Relaxed structures from a DFT study of an O vacancy near the interface of Al2O3 on Al0.25Ga0.75N(0001)

They can include metastable forms and reference structures, such as a clean host or a free molecule. Learned potentials proposed many of the starting structures, and made any amorphous part.

A periodic cell (Al71Ga56H4N75O78, charge +2), relaxed in r2SCAN:
284
Lattice="11.4785 0 0 -0.4415 11.47 0 -0.3357 -0.4538 23.5157" pbc="T T T"
N 3.486 0.886 0.021
N 5.571 3.181 0.037
N 2.524 4.002 0.135
N 10.944 4.794 0.125
N 7.833 5.496 0.066
N 0.797 10.091 0.067
N 0.35 1.684 0.201
N 8.714 2.399 0.155
N 4.706 6.29 0.206
N 6.911 8.595 0.191
N 6.528 0.164 0.323
N 1.729 7.08 0.288
N 10.033 7.845 0.336
N 3.939 9.327 0.262
N 9.107 10.923 0.337
Al 5.169 1.46 0.73
Ga 2.174 2.179 0.729
Ga 7.342 3.72 0.691
Ga 10.467 3.004 0.753
Ga 4.318 4.465 0.775
Ga 1.213 5.256 0.816
Ga 9.562 6 0.813
Ga 6.532 6.765 0.786
Ga 2.559 10.624 0.767
Ga 10.95 11.34 0.809
Al 8.275 0.72 0.885
Al 3.479 7.572 0.854
Ga 0.348 8.353 0.858
Ga 8.658 9.095 0.904
Al 5.656 9.837 0.867
N 5.163 1.396 2.677
N 2.144 2.169 2.705
N 10.505 2.968 2.709
N 7.388 3.727 2.694
N 4.309 4.492 2.738
N 6.511 6.798 2.746
N 3.39 7.559 2.747
N 2.545 10.668 2.732
N 8.23 0.684 2.766
N 1.231 5.304 2.772
N 9.599 6.012 2.768
N 0.385 8.305 2.803
N 8.713 9.092 2.822
N 5.648 9.893 2.758
N 10.939 11.372 2.753
Al 6.493 0.186 3.34
Al 3.436 0.935 3.336
Ga 5.631 3.193 3.324
Ga 2.541 3.974 3.342
Ga 0.356 1.698 3.351
Ga 8.725 2.475 3.353
Ga 10.938 4.745 3.375
Ga 7.821 5.501 3.36
Ga 4.743 6.284 3.359
Al 1.674 7.045 3.382
Ga 10.057 7.806 3.376
Ga 6.942 8.58 3.406
Ga 3.859 9.363 3.354
Ga 0.798 10.117 3.392
Ga 9.154 10.893 3.39
N 6.512 0.181 5.246
N 3.401 0.9 5.259
N 0.308 1.723 5.316
N 8.775 2.475 5.321
N 5.638 3.214 5.292
N 2.541 3.975 5.305
N 10.917 4.704 5.341
N 7.802 5.543 5.322
N 4.785 6.316 5.335
N 1.66 7.037 5.294
N 10.023 7.837 5.334
N 3.831 9.385 5.324
N 0.816 10.13 5.344
N 9.163 10.839 5.349
N 6.981 8.561 5.365
Ga 8.277 0.679 5.92
Ga 5.17 1.429 5.903
Ga 2.092 2.19 5.939
Al 10.498 2.956 5.94
Ga 7.41 3.732 5.916
Ga 4.314 4.502 5.889
Ga 1.211 5.244 5.932
Ga 9.599 6.025 5.913
Al 6.527 6.807 5.908
Ga 3.422 7.581 5.92
Ga 0.329 8.335 5.917
Al 8.727 9.087 5.924
Ga 5.634 9.872 5.906
Al 2.537 10.64 5.915
Ga 11.379 -0.079 5.951
N 6.53 6.809 7.811
N 8.745 9.097 7.828
N 2.553 10.623 7.823
N -0.064 -0.05 7.918
N 8.278 0.701 7.889
N 5.158 1.443 7.869
N 2.058 2.231 7.929
N 10.498 2.901 7.857
N 7.438 3.698 7.883
N 4.272 4.495 7.851
N 1.241 5.211 7.922
N 9.615 6.011 7.866
N 3.422 7.624 7.936
N 0.325 8.326 7.876
N 5.589 9.882 7.868
Al 8.753 2.439 8.449
Ga 5.632 3.228 8.441
Ga 4.777 6.279 8.394
Ga 1.612 7.034 8.439
Ga 6.963 8.622 8.437
Al 3.857 9.424 8.419
Ga 6.504 0.196 8.51
Ga 3.39 0.932 8.511
Al 0.33 1.687 8.531
Al 2.569 3.967 8.477
Ga 10.896 4.71 8.497
Ga 7.844 5.522 8.461
Ga 10.041 7.794 8.5
Ga 0.795 10.101 8.526
Ga 9.191 10.884 8.492
N 8.79 2.451 10.336
N 5.609 3.274 10.395
N 2.66 3.986 10.396
N 7.803 5.539 10.42
N 4.756 6.304 10.395
N 6.939 8.692 10.382
N 3.846 9.439 10.355
N 9.214 10.879 10.444
N 6.452 0.193 10.498
N 3.368 0.895 10.499
N 0.312 1.678 10.487
N 10.875 4.691 10.48
N 1.643 7.022 10.461
N 10.052 7.754 10.456
N 0.846 10.043 10.5
Ga 3.422 7.616 10.555
Ga 7.432 3.705 10.876
Ga 1.227 5.184 10.892
Ga 5.118 1.514 11.034
Al 10.47 2.919 11.032
Al 4.379 4.557 10.998
Ga 6.525 6.877 10.977
Ga 8.752 9.109 11.003
Al 5.601 9.886 10.99
Ga 8.289 0.678 11.065
Ga 2.081 2.234 11.067
Ga 0.313 8.27 11.147
Al 2.529 10.614 11.118
Ga -0.065 -0.177 11.176
Ga 9.541 6.001 11.17
H 8.339 0.679 12.601
O 7.423 3.321 12.715
O 4.828 4.77 12.746
O 1.209 5.004 12.724
O 5.275 9.768 12.728
O 6.596 7.354 12.753
O 9.079 8.957 12.83
O 4.731 2.078 12.897
O 10.444 2.954 12.861
O 2.594 10.76 12.92
O 1.885 2.455 12.987
O 9 6.082 13.005
O -0.238 10.737 12.983
O 0.252 7.878 13.053
Al 5.83 3.357 13.524
Al 8.213 7.623 13.57
Al 8.833 2.809 13.723
Al 0.517 3.588 13.676
Al 0.836 6.37 13.794
Al 4.154 10.684 13.839
Al 5.507 8.323 13.851
Al 10.598 9.207 13.947
Al 3.307 2.244 14.014
Al 4.056 5.523 14.172
Al 1.137 11.184 14.181
O -0.367 5.279 14.546
O 8.687 1.268 14.63
O 2.474 6.252 14.593
O 5.568 0.333 14.795
Al 9.332 5.66 14.806
O 5.099 6.765 14.824
O 7.023 8.548 14.811
O 4.029 3.805 14.876
O 4.249 9.236 14.865
O 3.122 0.75 14.99
O 0.446 0.825 15.049
O 8.988 3.913 15.037
O 9.612 7.568 14.982
O 6.591 2.91 15.081
O 0.763 9.675 15.114
O 9.501 10.188 15.128
Al 10.18 0.445 15.27
Al 7.049 1.051 15.429
O 0.923 3.364 15.401
O 7.506 5.819 15.518
Al 8.066 9.533 15.912
Al 6.573 7.21 16.085
Al 7.477 4.107 16.187
Al 4.526 0.751 16.349
Al -0.095 4.739 16.318
Al 2.347 6.416 16.406
O 7.284 10.991 16.427
Al 0.573 1.941 16.559
Al 4.035 9.03 16.588
Al 4.346 3.898 16.673
O 0.704 6.227 16.724
O 2.509 8.141 16.727
O 10.327 1.29 16.78
O 9.755 5.654 16.782
Al 0.983 9.15 16.775
Al 9.702 7.437 16.92
O 6.163 1.329 17.017
O 8.018 8.12 17
O 3.826 2.282 17.098
O 5.309 7.905 17.207
O 5.932 4.449 17.255
O 3.247 5.174 17.269
O 10.799 8.801 17.29
O 3.96 10.668 17.282
O -0.186 3.422 17.537
O 8.483 3.693 17.658
Al 7.168 0.292 17.945
O 1.535 1.33 17.987
Al 9.614 2.386 17.952
O 1.561 9.822 18.362
Al 9.079 5.234 18.558
O 8.491 1.116 18.652
Al 3.256 2.232 18.798
O 9.74 7.09 18.828
Al 5.062 7.578 18.957
Al 10.279 9.233 18.971
Al 1.523 -0.073 19.111
Al 5.889 4.552 19.107
O 5.897 10.709 19.09
O 2.105 3.608 19.177
O 3.735 8.735 19.223
O 8.674 10.022 19.187
Al 4.084 10.576 19.234
O -0.635 10.941 19.177
Al 0.281 3.376 19.339
Al 2.907 5.237 19.266
O 4.631 5.919 19.304
O 1.66 6.569 19.315
O 3.403 0.531 19.462
O 10.566 2.071 19.473
O 4.773 3.186 19.507
O 10.647 4.843 19.481
Al 1.932 8.376 19.518
Al 9.846 0.405 19.574
O 7.537 5.125 19.576
Al -0.197 6.577 19.709
Al 7.107 9.608 19.732
O 6.495 8.014 19.798
O 0.105 8.433 19.947
O 1.58 -0.343 21.02
O 6.703 1.994 21.209
O 0.547 3.535 21.215
O 3.023 5.048 21.176
O 3.971 10.523 21.189
O 9.285 0.528 21.292
O 2.041 8.582 21.335
O 3.392 2.207 21.428
Al 5.213 2.841 21.426
O 5.781 4.676 21.389
O 8.929 3.764 21.474
Al 7.589 5.048 21.521
O 10.801 6.285 21.46
O 7.228 9.677 21.498
Al 3.174 0.378 21.563
O 8.009 6.846 21.606
O 4.811 7.559 21.586
O 10.012 9.199 21.621
Al 0.465 9.519 21.635
Al 10.586 4.459 21.73
Al 8.319 2.037 21.774
Al 2.231 3.558 21.775
Al 6.615 7.994 21.762
Al 4.457 5.813 21.856
Al 3.657 8.918 21.917
Al 9.617 7.462 22.027
Al 8.739 10.398 22.036
H 0.009 1.207 22.695
H 6.223 -0.311 22.812
H 1.36 6.646 22.783

A periodic cell (Al71Ga56H4N75O78, charge +2), relaxed in HSE06:
284
Lattice="11.4785 0 0 -0.4415 11.47 0 -0.3357 -0.4538 23.5157" pbc="T T T"
N 3.485 0.888 0.023
N 5.569 3.184 0.044
N 2.525 4.003 0.135
N 10.946 4.796 0.128
N 7.832 5.498 0.072
N 0.798 10.094 0.072
N 0.351 1.686 0.21
N 8.714 2.401 0.162
N 4.705 6.293 0.211
N 6.91 8.597 0.195
N 6.527 0.166 0.329
N 1.728 7.084 0.295
N 10.033 7.848 0.337
N 3.938 9.33 0.263
N 9.108 10.926 0.337
Al 5.168 1.463 0.733
Ga 2.175 2.181 0.731
Ga 7.341 3.721 0.693
Ga 10.468 3.006 0.758
Ga 4.316 4.468 0.777
Ga 1.215 5.258 0.818
Ga 9.562 6.002 0.812
Ga 6.531 6.768 0.788
Ga 2.56 10.627 0.769
Ga 10.95 11.343 0.813
Al 8.274 0.721 0.889
Al 3.479 7.575 0.859
Ga 0.349 8.355 0.861
Ga 8.657 9.098 0.904
Al 5.655 9.839 0.871
N 5.162 1.4 2.68
N 2.145 2.172 2.708
N 10.505 2.971 2.713
N 7.387 3.729 2.696
N 4.309 4.495 2.74
N 6.511 6.801 2.748
N 2.545 10.671 2.733
N 8.231 0.685 2.769
N 1.231 5.306 2.774
N 9.599 6.015 2.768
N 3.39 7.563 2.751
N 0.384 8.309 2.806
N 8.713 9.094 2.822
N 5.647 9.893 2.761
N 10.939 11.374 2.757
Al 6.492 0.188 3.338
Al 3.435 0.936 3.337
Ga 5.63 3.196 3.324
Ga 2.542 3.977 3.345
Ga 0.356 1.7 3.352
Ga 8.725 2.478 3.353
Ga 10.937 4.748 3.376
Ga 7.821 5.504 3.359
Ga 4.743 6.287 3.36
Al 1.673 7.048 3.382
Ga 10.056 7.808 3.377
Ga 6.943 8.581 3.406
Ga 3.858 9.368 3.356
Ga 0.798 10.121 3.394
Ga 9.154 10.893 3.391
N 6.512 0.183 5.245
N 3.401 0.903 5.26
N 0.308 1.725 5.316
N 8.774 2.478 5.321
N 5.638 3.216 5.292
N 2.541 3.977 5.306
N 10.917 4.708 5.341
N 7.802 5.546 5.321
N 4.784 6.319 5.336
N 1.661 7.04 5.296
N 10.023 7.839 5.333
N 3.831 9.387 5.325
N 0.816 10.133 5.344
N 9.164 10.842 5.35
N 6.98 8.564 5.364
Ga 8.278 0.681 5.918
Ga 5.17 1.431 5.901
Ga 2.09 2.193 5.938
Al 10.498 2.959 5.937
Ga 7.41 3.735 5.914
Ga 4.314 4.504 5.888
Ga 1.211 5.245 5.93
Ga 9.598 6.028 5.913
Al 6.527 6.81 5.907
Ga 3.422 7.585 5.921
Ga 0.329 8.339 5.915
Al 8.727 9.089 5.923
Ga 5.634 9.876 5.904
Al 2.537 10.643 5.913
Ga 11.379 -0.075 5.952
N 4.272 4.497 7.849
N 6.531 6.811 7.809
N 8.745 9.101 7.828
N 2.552 10.627 7.821
N -0.063 -0.047 7.918
N 8.278 0.704 7.887
N 5.158 1.445 7.867
N 2.058 2.233 7.927
N 10.498 2.905 7.854
N 7.436 3.702 7.88
N 1.24 5.214 7.918
N 9.616 6.014 7.864
N 3.423 7.626 7.941
N 0.325 8.33 7.873
N 5.591 9.887 7.865
Al 8.753 2.444 8.441
Ga 5.63 3.23 8.437
Ga 4.78 6.279 8.391
Ga 1.609 7.036 8.436
Ga 6.962 8.625 8.432
Al 3.858 9.431 8.413
Ga 6.503 0.199 8.508
Ga 3.39 0.935 8.508
Al 0.33 1.691 8.529
Al 2.568 3.971 8.474
Ga 10.896 4.712 8.493
Ga 7.845 5.525 8.457
Ga 10.041 7.798 8.496
Ga 0.797 10.103 8.523
Ga 9.191 10.889 8.489
N 8.79 2.46 10.326
N 3.845 9.442 10.348
N 5.608 3.276 10.391
N 2.658 3.991 10.393
N 7.802 5.543 10.416
N 4.757 6.307 10.393
N 6.939 8.697 10.377
N 9.216 10.882 10.442
N 6.453 0.197 10.497
N 3.367 0.899 10.496
N 0.313 1.681 10.486
N 10.875 4.697 10.475
N 1.645 7.025 10.454
Ga 3.422 7.619 10.527
N 10.054 7.758 10.452
N 0.848 10.044 10.498
Ga 7.431 3.711 10.871
Ga 1.227 5.189 10.889
Ga 5.117 1.518 11.028
Al 10.469 2.926 11.024
Al 4.38 4.559 10.993
Ga 6.526 6.882 10.974
Ga 8.754 9.112 11
Al 5.599 9.889 10.984
Ga 8.292 0.687 11.051
Ga 2.081 2.239 11.064
Ga 0.316 8.27 11.145
Al 2.531 10.618 11.114
Ga -0.062 -0.175 11.171
Ga 9.54 6.006 11.164
H 8.353 0.715 12.592
O 7.42 3.324 12.709
O 4.823 4.765 12.745
O 1.2 5.008 12.721
O 6.605 7.366 12.748
O 5.268 9.766 12.722
O 9.088 8.958 12.826
O 4.734 2.077 12.892
O 10.441 2.959 12.854
O 2.596 10.763 12.918
O 1.891 2.465 12.985
O 9.002 6.09 13.001
O -0.229 10.739 12.979
O 0.258 7.877 13.052
Al 5.83 3.354 13.521
Al 8.22 7.628 13.568
Al 8.828 2.809 13.717
Al 0.512 3.592 13.671
Al 0.837 6.368 13.797
Al 5.514 8.327 13.847
Al 4.154 10.682 13.837
Al 10.605 9.212 13.941
Al 3.313 2.24 14.007
Al 4.062 5.519 14.175
Al 1.138 11.179 14.183
O -0.371 5.282 14.542
O 8.692 1.268 14.626
O 2.479 6.242 14.591
O 5.569 0.332 14.79
Al 9.328 5.664 14.803
O 5.103 6.769 14.812
O 7.028 8.549 14.807
O 4.039 3.801 14.878
O 4.258 9.238 14.864
O 3.128 0.75 14.985
O 8.982 3.918 15.026
O 9.606 7.571 14.982
O 0.451 0.818 15.057
O 6.598 2.908 15.074
O 0.761 9.671 15.115
O 9.509 10.191 15.121
Al 10.183 0.447 15.27
Al 7.054 1.048 15.422
O 0.901 3.361 15.397
O 7.505 5.821 15.526
Al 8.079 9.529 15.901
Al 6.576 7.216 16.078
Al 7.482 4.108 16.183
Al 4.533 0.746 16.345
Al -0.1 4.737 16.312
Al 2.35 6.408 16.403
O 7.296 10.988 16.415
Al 0.571 1.943 16.561
Al 4.036 9.027 16.585
Al 4.352 3.891 16.678
O 0.707 6.223 16.71
O 2.509 8.136 16.718
O 10.33 1.298 16.775
O 9.757 5.651 16.776
Al 0.98 9.137 16.771
Al 9.697 7.431 16.922
O 6.171 1.316 17.007
O 8.018 8.125 16.996
O 3.835 2.275 17.102
O 5.31 7.902 17.205
O 5.936 4.438 17.259
O 3.251 5.169 17.268
O 10.796 8.795 17.291
O 3.962 10.663 17.28
O -0.182 3.425 17.54
O 8.489 3.694 17.654
Al 7.178 0.28 17.933
O 1.535 1.336 17.993
Al 9.618 2.386 17.951
O 1.553 9.815 18.358
O 8.497 1.108 18.641
Al 9.082 5.227 18.56
Al 3.254 2.231 18.8
O 9.739 7.074 18.821
Al 5.06 7.581 18.957
Al 10.289 9.243 18.969
Al 1.527 -0.075 19.11
Al 5.888 4.552 19.108
O 5.902 10.705 19.083
O 2.107 3.608 19.186
O 3.731 8.736 19.221
O 8.681 10.019 19.201
Al 4.085 10.573 19.23
O -0.633 10.947 19.179
Al 0.281 3.375 19.34
Al 2.91 5.236 19.27
O 4.632 5.921 19.302
O 1.657 6.569 19.315
O 3.401 0.527 19.459
O 10.562 2.074 19.471
O 4.77 3.192 19.511
O 10.647 4.839 19.486
Al 1.927 8.375 19.519
Al 9.846 0.408 19.576
O 7.538 5.117 19.581
Al -0.202 6.574 19.708
Al 7.11 9.61 19.737
O 6.486 8.022 19.804
O 0.099 8.429 19.947
O 1.583 -0.346 21.018
O 6.704 2.01 21.219
O 0.548 3.538 21.216
O 3.028 5.047 21.178
O 3.968 10.522 21.185
O 9.279 0.532 21.293
O 2.038 8.583 21.334
O 3.394 2.204 21.428
Al 5.212 2.849 21.431
O 5.78 4.682 21.394
O 8.93 3.766 21.485
Al 7.587 5.047 21.527
O 10.792 6.285 21.459
O 7.232 9.676 21.501
Al 3.174 0.375 21.563
O 8.005 6.848 21.61
O 4.808 7.561 21.591
O 10.017 9.201 21.629
Al 0.467 9.522 21.64
Al 10.586 4.46 21.732
Al 8.317 2.042 21.783
Al 2.233 3.558 21.772
Al 6.613 7.996 21.767
Al 4.457 5.815 21.861
Al 3.654 8.919 21.916
Al 9.614 7.464 22.029
Al 8.741 10.4 22.036
H 0.009 1.21 22.706
H 6.222 -0.311 22.821
H 1.365 6.652 22.792

A periodic cell (Al71Ga56H4N75O78, charge +1, net moment 1 μB), relaxed in HSE06:
284
Lattice="11.4785 0 0 -0.4415 11.47 0 -0.3357 -0.4538 23.5157" pbc="T T T"
N 3.484 0.888 0.019
N 5.569 3.183 0.042
N 2.523 4.001 0.127
N 10.945 4.796 0.123
N 7.834 5.497 0.069
N 0.795 10.095 0.066
N 0.35 1.685 0.209
N 8.715 2.401 0.16
N 4.705 6.293 0.203
N 6.911 8.597 0.188
N 6.527 0.166 0.324
N 1.728 7.083 0.286
N 10.033 7.847 0.33
N 3.937 9.332 0.255
N 9.106 10.925 0.332
Al 5.167 1.462 0.733
Ga 2.176 2.181 0.733
Ga 7.341 3.721 0.693
Ga 10.469 3.007 0.759
Ga 4.314 4.467 0.772
Ga 1.216 5.257 0.813
Ga 9.563 6.002 0.812
Ga 6.531 6.768 0.783
Ga 2.558 10.627 0.766
Ga 10.949 11.342 0.813
Al 8.274 0.721 0.889
Al 3.48 7.575 0.851
Ga 0.348 8.355 0.856
Ga 8.657 9.096 0.903
Al 5.656 9.839 0.866
N 5.164 1.397 2.679
N 2.147 2.171 2.707
N 10.508 2.971 2.712
N 7.389 3.728 2.694
N 4.309 4.492 2.732
N 6.515 6.801 2.74
N 3.392 7.562 2.739
N 2.545 10.67 2.726
N 8.233 0.684 2.767
N 1.233 5.303 2.765
N 9.603 6.014 2.767
N 0.386 8.309 2.797
N 8.716 9.091 2.82
N 5.651 9.892 2.753
N 10.941 11.372 2.756
Al 6.494 0.184 3.342
Al 3.437 0.932 3.341
Ga 5.63 3.195 3.326
Ga 2.544 3.978 3.349
Ga 0.359 1.699 3.356
Ga 8.727 2.477 3.356
Ga 10.942 4.748 3.381
Ga 7.823 5.505 3.36
Ga 4.746 6.285 3.355
Al 1.675 7.046 3.377
Ga 10.061 7.808 3.382
Ga 6.944 8.58 3.409
Ga 3.861 9.368 3.351
Ga 0.803 10.117 3.399
Ga 9.156 10.89 3.394
N 6.516 0.178 5.247
N 3.403 0.897 5.262
N 0.312 1.722 5.316
N 8.779 2.475 5.319
N 5.64 3.214 5.289
N 2.544 3.977 5.305
N 10.925 4.707 5.342
N 7.806 5.545 5.318
N 4.79 6.315 5.316
N 1.662 7.036 5.278
N 10.032 7.838 5.335
N 3.836 9.387 5.306
N 0.824 10.128 5.347
N 9.169 10.839 5.349
N 6.983 8.562 5.364
Ga 8.281 0.678 5.922
Ga 5.173 1.428 5.904
Ga 2.096 2.192 5.944
Al 10.504 2.958 5.941
Ga 7.412 3.733 5.916
Ga 4.318 4.51 5.897
Ga 1.221 5.254 5.946
Ga 9.603 6.026 5.917
Al 6.524 6.806 5.912
Ga 3.426 7.582 5.914
Ga 0.344 8.328 5.933
Al 8.732 9.085 5.928
Ga 5.627 9.868 5.918
Al 2.549 10.632 5.927
Ga 11.387 -0.081 5.958
N 4.276 4.503 7.849
N 6.527 6.807 7.807
N 8.754 9.097 7.828
N 2.569 10.608 7.834
N -0.055 -0.051 7.919
N 8.282 0.7 7.887
N 5.163 1.444 7.865
N 2.066 2.228 7.928
N 10.506 2.905 7.854
N 7.44 3.699 7.876
N 1.255 5.226 7.927
N 9.621 6.011 7.864
N 3.431 7.624 7.872
N 0.348 8.318 7.885
N 5.583 9.875 7.876
Al 8.758 2.444 8.441
Ga 5.63 3.234 8.436
Ga 4.751 6.311 8.426
Ga 6.965 8.617 8.434
Ga 6.502 0.189 8.509
Ga 3.398 0.921 8.512
Al 0.337 1.689 8.531
Al 2.575 3.972 8.477
Ga 10.912 4.718 8.496
Ga 7.843 5.526 8.455
Ga 1.679 7.054 8.498
Ga 10.06 7.793 8.498
Al 3.853 9.373 8.474
Ga 0.81 10.095 8.531
Ga 9.197 10.884 8.49
N 8.797 2.46 10.325
N 5.616 3.267 10.387
N 2.663 3.986 10.394
N 7.815 5.537 10.411
N 4.764 6.299 10.37
N 6.948 8.691 10.375
N 3.849 9.411 10.381
N 9.221 10.879 10.441
N 6.463 0.197 10.494
N 3.373 0.894 10.498
N 0.317 1.681 10.486
N 10.884 4.696 10.476
N 1.68 7.028 10.473
N 10.063 7.758 10.452
N 0.854 10.046 10.503
Ga 7.435 3.709 10.867
Ga 1.241 5.203 10.888
Ga 8.298 0.684 11.046
Ga 5.123 1.513 11.027
Al 10.476 2.928 11.021
Al 4.393 4.567 10.974
Ga 6.515 6.867 10.955
Ga 3.467 7.592 11.047
Ga 8.756 9.106 10.993
Al 5.596 9.882 10.978
Ga 2.088 2.238 11.059
Ga 0.338 8.258 11.136
Al 2.551 10.601 11.116
Ga -0.054 -0.178 11.167
Ga 9.547 6.005 11.158
H 8.376 0.731 12.588
O 7.418 3.327 12.709
O 4.83 4.755 12.731
O 1.189 5.005 12.724
O 6.607 7.339 12.732
O 5.326 9.805 12.729
O 9.079 8.961 12.822
O 4.735 2.076 12.893
O 10.44 2.964 12.854
O 2.606 10.788 12.928
O 1.886 2.465 12.984
O 9.008 6.094 12.998
O -0.23 10.746 12.98
O 0.241 7.888 13.056
Al 5.821 3.367 13.513
Al 8.203 7.628 13.555
Al 8.826 2.813 13.711
Al 0.514 3.588 13.667
Al 0.836 6.379 13.782
Al 5.455 8.282 13.783
Al 4.176 10.668 13.815
Al 10.596 9.223 13.925
Al 3.311 2.253 14.002
Al 4.022 5.563 14.109
Al 1.58 -0.273 14.184
O 8.674 1.277 14.63
O -0.37 5.318 14.565
O 2.437 6.226 14.632
O 5.539 0.338 14.794
Al 9.322 5.674 14.795
O 5.089 6.751 14.821
O 6.989 8.538 14.781
O 4.24 9.227 14.841
O 4.013 3.825 14.859
O 0.426 0.825 15.048
O 3.091 0.791 15.008
O 8.982 3.923 15.024
O 9.58 7.576 14.986
O 6.581 2.915 15.074
O 0.758 9.692 15.122
O 9.489 10.19 15.111
Al 10.162 0.444 15.267
Al 7.029 1.056 15.415
O 0.874 3.364 15.398
O 7.495 5.821 15.517
Al 8.043 9.521 15.865
Al 6.54 7.212 16.044
Al 7.474 4.114 16.174
Al 4.505 0.752 16.336
Al -0.118 4.738 16.318
Al 2.323 6.394 16.427
O 7.276 10.986 16.397
Al 0.554 1.939 16.551
Al 4.017 9.02 16.557
Al 4.341 3.909 16.65
O 2.489 8.13 16.724
O 10.315 1.284 16.779
O 9.734 5.659 16.784
O 0.697 6.185 16.806
Al 0.971 9.147 16.771
Al 9.666 7.442 16.914
O 6.152 1.314 17.005
O 7.99 8.135 16.984
O 3.831 2.294 17.102
O 5.289 7.903 17.196
O 5.925 4.444 17.252
O 3.247 5.169 17.293
O 10.788 8.792 17.287
O 3.943 10.657 17.266
O -0.206 3.414 17.539
O 8.476 3.69 17.65
Al 7.165 0.274 17.917
Al 9.605 2.383 17.946
O 1.522 1.336 17.985
O 1.548 9.819 18.361
O 8.481 1.101 18.636
Al 9.073 5.23 18.552
Al 3.256 2.24 18.794
O 9.725 7.086 18.825
Al 5.052 7.582 18.944
Al 10.279 9.235 18.965
Al 1.517 -0.07 19.105
Al 5.883 4.553 19.094
O 5.89 10.7 19.07
O 2.098 3.603 19.191
O 3.725 8.735 19.227
O 8.674 10.018 19.201
Al 4.072 10.572 19.211
O -0.641 10.943 19.179
Al 0.269 3.371 19.333
Al 2.908 5.233 19.264
O 4.633 5.923 19.311
O 1.662 6.57 19.337
O 3.396 0.532 19.448
O 10.546 2.07 19.472
O 4.77 3.194 19.517
O 10.638 4.84 19.48
Al 1.923 8.375 19.519
Al 9.834 0.402 19.568
O 7.532 5.114 19.577
Al -0.205 6.572 19.693
Al 7.1 9.608 19.727
O 6.477 8.021 19.798
O 0.095 8.429 19.943
O 1.577 -0.339 21.014
O 6.702 2.008 21.22
O 0.54 3.534 21.212
O 3.027 5.042 21.176
O 3.963 10.527 21.177
O 9.273 0.529 21.289
O 2.033 8.592 21.333
O 3.392 2.203 21.426
Al 5.21 2.85 21.429
O 5.78 4.681 21.401
O 10.789 6.284 21.45
O 8.926 3.766 21.481
Al 7.584 5.046 21.523
O 7.225 9.676 21.493
Al 3.171 0.377 21.559
O 8.001 6.847 21.604
O 4.805 7.563 21.591
O 10.012 9.2 21.624
Al 0.462 9.526 21.634
Al 10.582 4.461 21.726
Al 8.315 2.041 21.782
Al 2.228 3.555 21.763
Al 6.609 7.995 21.76
Al 4.455 5.815 21.853
Al 3.652 8.924 21.908
Al 9.612 7.462 22.021
Al 8.735 10.397 22.031
H 0.009 1.21 22.706
H 6.222 -0.307 22.816
H 1.362 6.651 22.783
